Computed values

HSE06 predicts that the titanium–yttrium complex (Ti_Hf–Y_Zr) in ordered Hf0.5Zr0.5O2 (Pc) (ordered alloy structure) has a transition level ε(0/−) measured from the VBM of 0.70 eV, a transition level ε(0/−) measured down from the CBM of 4.88 eV, a transition level ε(−/2−) measured from the VBM of 3.91 eV, a transition level ε(−/2−) measured down from the CBM of 1.68 eV, a transition level ε(2−/3−) measured from the VBM of 5.29 eV and a transition level ε(2−/3−) measured down from the CBM of 0.29 eV.